Computed values

We ran binary-encounter-Bethe (BEB) theory on Hartree-Fock orbitals with an ωB97M-V threshold on gaseous CrBr2 (name: chromium dibromide) (remark: not checked against measurements; its ionization threshold is unsure; Hartree-Fock's electronic state may differ from DFT's) and found that its total electron-impact ionization cross section at 70 eV is 11.2 Å², its total electron-impact ionization cross section at 100 eV is 10.6 Å², its total electron-impact ionization cross section at 200 eV is 8.18 Å², its total electron-impact ionization cross section at 500 eV is 4.76 Å² and its total electron-impact ionization cross section at 1000 eV is 2.88 Å².

When gaseous TeCl(NMe2) (name: chloro(dimethylamido)tellurium) is calculated with binary-encounter-Bethe (BEB) theory on Hartree-Fock orbitals with an ωB97M-V threshold (remark: not checked against measurements), the total electron-impact ionization cross section at 70 eV is 15.5 Å², the total electron-impact ionization cross section at 100 eV is 14.8 Å², the total electron-impact ionization cross section at 200 eV is 11.4 Å², the total electron-impact ionization cross section at 500 eV is 6.53 Å² and the total electron-impact ionization cross section at 1000 eV is 3.92 Å².

We ran binary-encounter-Bethe (BEB) theory on Hartree-Fock orbitals with an ωB97M-V threshold on gaseous ReF3 (name: rhenium trifluoride) (remark: not checked against measurements; Hartree-Fock's electronic state may differ from DFT's) and found that its total electron-impact ionization cross section at 70 eV is 6.74 Å², its total electron-impact ionization cross section at 100 eV is 7.12 Å², its total electron-impact ionization cross section at 200 eV is 6.43 Å², its total electron-impact ionization cross section at 500 eV is 4.21 Å² and its total electron-impact ionization cross section at 1000 eV is 2.68 Å².

When gaseous GaHI (name: hydridoiodogallium) is calculated with binary-encounter-Bethe (BEB) theory on Hartree-Fock orbitals with an ωB97M-V threshold (remark: not checked against measurements), the total electron-impact ionization cross section at 70 eV is 8.95 Å², the total electron-impact ionization cross section at 100 eV is 8.24 Å², the total electron-impact ionization cross section at 200 eV is 6.16 Å², the total electron-impact ionization cross section at 500 eV is 3.59 Å² and the total electron-impact ionization cross section at 1000 eV is 2.21 Å².

We ran binary-encounter-Bethe (BEB) theory on Hartree-Fock orbitals with an ωB97M-V threshold on gaseous AlCl(NCO) (name: chloro(isocyanato)aluminium) (remark: not checked against measurements) and found that its total electron-impact ionization cross section at 70 eV is 9.70 Å², its total electron-impact ionization cross section at 100 eV is 9.50 Å², its total electron-impact ionization cross section at 200 eV is 7.60 Å², its total electron-impact ionization cross section at 500 eV is 4.50 Å² and its total electron-impact ionization cross section at 1000 eV is 2.74 Å².

When gaseous SnCl2(NMe3) (name: dichloro(trimethylamine)tin) is calculated with binary-encounter-Bethe (BEB) theory on Hartree-Fock orbitals with an ωB97M-V threshold (remark: not checked against measurements), the total electron-impact ionization cross section at 70 eV is 20.2 Å², the total electron-impact ionization cross section at 100 eV is 19.4 Å², the total electron-impact ionization cross section at 200 eV is 15.1 Å², the total electron-impact ionization cross section at 500 eV is 8.67 Å² and the total electron-impact ionization cross section at 1000 eV is 5.21 Å².

When gaseous CoCl2(NH3) (name: amminedichlorocobalt) is calculated with binary-encounter-Bethe (BEB) theory on Hartree-Fock orbitals with an ωB97M-V threshold (remark: not checked against measurements; Hartree-Fock's electronic state may differ from DFT's), the total electron-impact ionization cross section at 70 eV is 12.2 Å², the total electron-impact ionization cross section at 100 eV is 11.9 Å², the total electron-impact ionization cross section at 200 eV is 9.72 Å², the total electron-impact ionization cross section at 500 eV is 5.92 Å² and the total electron-impact ionization cross section at 1000 eV is 3.67 Å².

When gaseous InEt2Cl (name: chlorodiethylindium) is calculated with binary-encounter-Bethe (BEB) theory on Hartree-Fock orbitals with an ωB97M-V threshold (remark: not checked against measurements), the total electron-impact ionization cross section at 70 eV is 18.3 Å², the total electron-impact ionization cross section at 100 eV is 17.8 Å², the total electron-impact ionization cross section at 200 eV is 14.2 Å², the total electron-impact ionization cross section at 500 eV is 8.41 Å² and the total electron-impact ionization cross section at 1000 eV is 5.13 Å².

When gaseous GaH (name: gallium monohydride) is calculated with binary-encounter-Bethe (BEB) theory on Hartree-Fock orbitals with an ωB97M-V threshold (remark: not checked against measurements), the total electron-impact ionization cross section at 70 eV is 4.20 Å², the total electron-impact ionization cross section at 100 eV is 3.90 Å², the total electron-impact ionization cross section at 200 eV is 3.02 Å², the total electron-impact ionization cross section at 500 eV is 1.88 Å² and the total electron-impact ionization cross section at 1000 eV is 1.21 Å².

We ran binary-encounter-Bethe (BEB) theory on Hartree-Fock orbitals with an ωB97M-V threshold on gaseous Si(NEtMe)(OMe)3 (name: (ethylmethylamino)trimethoxysilane) (remark: not checked against measurements) and found that its total electron-impact ionization cross section at 70 eV is 24.7 Å², its total electron-impact ionization cross section at 100 eV is 24.7 Å², its total electron-impact ionization cross section at 200 eV is 20.2 Å², its total electron-impact ionization cross section at 500 eV is 12.1 Å² and its total electron-impact ionization cross section at 1000 eV is 7.41 Å².

We ran binary-encounter-Bethe (BEB) theory on Hartree-Fock orbitals with an ωB97M-V threshold on gaseous ZnMe2(NCMe) (name: (acetonitrile)dimethylzinc) (remark: not checked against measurements) and found that its total electron-impact ionization cross section at 70 eV is 15.2 Å², its total electron-impact ionization cross section at 100 eV is 14.9 Å², its total electron-impact ionization cross section at 200 eV is 12.2 Å², its total electron-impact ionization cross section at 500 eV is 7.49 Å² and its total electron-impact ionization cross section at 1000 eV is 4.67 Å².

We ran binary-encounter-Bethe (BEB) theory on Hartree-Fock orbitals with an ωB97M-V threshold on gaseous SbH (name: antimony monohydride) (remark: not checked against measurements) and found that its total electron-impact ionization cross section at 70 eV is 5.58 Å², its total electron-impact ionization cross section at 100 eV is 4.94 Å², its total electron-impact ionization cross section at 200 eV is 3.44 Å², its total electron-impact ionization cross section at 500 eV is 1.83 Å² and its total electron-impact ionization cross section at 1000 eV is 1.06 Å².

When gaseous V(O)Me2 (name: dimethyloxovanadium) is calculated with binary-encounter-Bethe (BEB) theory on Hartree-Fock orbitals with an ωB97M-V threshold (remark: not checked against measurements; Hartree-Fock's electronic state may differ from DFT's), the total electron-impact ionization cross section at 70 eV is 10.7 Å², the total electron-impact ionization cross section at 100 eV is 10.6 Å², the total electron-impact ionization cross section at 200 eV is 8.70 Å², the total electron-impact ionization cross section at 500 eV is 5.26 Å² and the total electron-impact ionization cross section at 1000 eV is 3.23 Å².

When gaseous GaMe2(OiPr) (name: isopropoxodimethylgallium) is calculated with binary-encounter-Bethe (BEB) theory on Hartree-Fock orbitals with an ωB97M-V threshold (remark: not checked against measurements), the total electron-impact ionization cross section at 70 eV is 18.1 Å², the total electron-impact ionization cross section at 100 eV is 17.8 Å², the total electron-impact ionization cross section at 200 eV is 14.5 Å², the total electron-impact ionization cross section at 500 eV is 8.76 Å² and the total electron-impact ionization cross section at 1000 eV is 5.41 Å².

When gaseous ScO(OH) (name: hydroxooxoscandium) is calculated with binary-encounter-Bethe (BEB) theory on Hartree-Fock orbitals with an ωB97M-V threshold (remark: not checked against measurements; Hartree-Fock's electronic state may differ from DFT's), the total electron-impact ionization cross section at 70 eV is 7.68 Å², the total electron-impact ionization cross section at 100 eV is 7.69 Å², the total electron-impact ionization cross section at 200 eV is 6.43 Å², the total electron-impact ionization cross section at 500 eV is 3.95 Å² and the total electron-impact ionization cross section at 1000 eV is 2.44 Å².

We ran binary-encounter-Bethe (BEB) theory on Hartree-Fock orbitals with an ωB97M-V threshold on gaseous GaBr3(py) (name: tribromo(pyridine)gallium) (remark: not checked against measurements) and found that its total electron-impact ionization cross section at 70 eV is 25.4 Å², its total electron-impact ionization cross section at 100 eV is 24.4 Å², its total electron-impact ionization cross section at 200 eV is 19.1 Å², its total electron-impact ionization cross section at 500 eV is 11.2 Å² and its total electron-impact ionization cross section at 1000 eV is 6.84 Å².

When gaseous PGMEA (name: 1-methoxy-2-propyl acetate) is calculated with binary-encounter-Bethe (BEB) theory on Hartree-Fock orbitals with an ωB97M-V threshold (remark: not checked against measurements), the total electron-impact ionization cross section at 70 eV is 17.9 Å², the total electron-impact ionization cross section at 100 eV is 18.1 Å², the total electron-impact ionization cross section at 200 eV is 15.0 Å², the total electron-impact ionization cross section at 500 eV is 9.12 Å² and the total electron-impact ionization cross section at 1000 eV is 5.61 Å².

We ran binary-encounter-Bethe (BEB) theory on Hartree-Fock orbitals with an ωB97M-V threshold on gaseous Si(CF3)Cl (name: chloro(trifluoromethyl)silicon) (remark: not checked against measurements) and found that its total electron-impact ionization cross section at 70 eV is 9.61 Å², its total electron-impact ionization cross section at 100 eV is 9.77 Å², its total electron-impact ionization cross section at 200 eV is 8.30 Å², its total electron-impact ionization cross section at 500 eV is 5.18 Å² and its total electron-impact ionization cross section at 1000 eV is 3.22 Å².

We ran binary-encounter-Bethe (BEB) theory on Hartree-Fock orbitals with an ωB97M-V threshold on gaseous FeCpCl (name: chloro(cyclopentadienyl)iron) (remark: not checked against measurements; Hartree-Fock's electronic state may differ from DFT's) and found that its total electron-impact ionization cross section at 70 eV is 16.3 Å², its total electron-impact ionization cross section at 100 eV is 16.0 Å², its total electron-impact ionization cross section at 200 eV is 12.9 Å², its total electron-impact ionization cross section at 500 eV is 7.77 Å² and its total electron-impact ionization cross section at 1000 eV is 4.78 Å².

When gaseous RuCl2(CO)2 (name: dicarbonyldichlororuthenium) is calculated with binary-encounter-Bethe (BEB) theory on Hartree-Fock orbitals with an ωB97M-V threshold (remark: not checked against measurements; Hartree-Fock's electronic state may differ from DFT's), the total electron-impact ionization cross section at 70 eV is 15.4 Å², the total electron-impact ionization cross section at 100 eV is 15.3 Å², the total electron-impact ionization cross section at 200 eV is 12.6 Å², the total electron-impact ionization cross section at 500 eV is 7.62 Å² and the total electron-impact ionization cross section at 1000 eV is 4.68 Å².

When gaseous SiH2=NH (name: silanimine) is calculated with binary-encounter-Bethe (BEB) theory on Hartree-Fock orbitals with an ωB97M-V threshold (remark: not checked against measurements), the total electron-impact ionization cross section at 70 eV is 6.28 Å², the total electron-impact ionization cross section at 100 eV is 5.99 Å², the total electron-impact ionization cross section at 200 eV is 4.61 Å², the total electron-impact ionization cross section at 500 eV is 2.64 Å² and the total electron-impact ionization cross section at 1000 eV is 1.58 Å².

When gaseous ZnEt2(SMe2) (name: (dimethyl sulfide)diethylzinc) is calculated with binary-encounter-Bethe (BEB) theory on Hartree-Fock orbitals with an ωB97M-V threshold (remark: not checked against measurements), the total electron-impact ionization cross section at 70 eV is 23.8 Å², the total electron-impact ionization cross section at 100 eV is 23.1 Å², the total electron-impact ionization cross section at 200 eV is 18.4 Å², the total electron-impact ionization cross section at 500 eV is 11.0 Å² and the total electron-impact ionization cross section at 1000 eV is 6.75 Å².

When gaseous Ru(allyl)2(CO)2 (name: bis(allyl)dicarbonylruthenium) is calculated with binary-encounter-Bethe (BEB) theory on Hartree-Fock orbitals with an ωB97M-V threshold (remark: not checked against measurements; Hartree-Fock's electronic state may differ from DFT's), the total electron-impact ionization cross section at 70 eV is 24.3 Å², the total electron-impact ionization cross section at 100 eV is 24.1 Å², the total electron-impact ionization cross section at 200 eV is 19.7 Å², the total electron-impact ionization cross section at 500 eV is 11.8 Å² and the total electron-impact ionization cross section at 1000 eV is 7.24 Å².

When gaseous ZnEt2(AsH3) (name: (arsine)diethylzinc) is calculated with binary-encounter-Bethe (BEB) theory on Hartree-Fock orbitals with an ωB97M-V threshold (remark: not checked against measurements), the total electron-impact ionization cross section at 70 eV is 19.5 Å², the total electron-impact ionization cross section at 100 eV is 18.8 Å², the total electron-impact ionization cross section at 200 eV is 14.9 Å², the total electron-impact ionization cross section at 500 eV is 8.86 Å² and the total electron-impact ionization cross section at 1000 eV is 5.45 Å².